Formula  Symmetry  Theory  Result
Fe<sub>5</sub>IrSi<sub>2</sub> (iron iridium silicide)  P-4m2, #115  r2SCAN  energy of formation -0.3 eV per atom
Gd<sub>2</sub>WO<sub>6</sub> (gadolinium tungsten oxide)  P2<sub>1</sub>2<sub>1</sub>2<sub>1</sub>, #19  r2SCAN  density 8.15 g/cm³; energy above competing phases 8 meV/atom; cohesive energy 6.91 eV/atom
Mg<sub>4</sub>HgS<sub>5</sub> (magnesium mercury sulfide)  Cmc2<sub>1</sub>, #36  DD-r2SCANH with spin-orbit coupling  excess of the least direct gap over the band gap by DD-r2SCANH 0.00 eV
double perovskite Ca2FeWO6  P21/c  r2SCAN+U  bulk modulus 151 GPa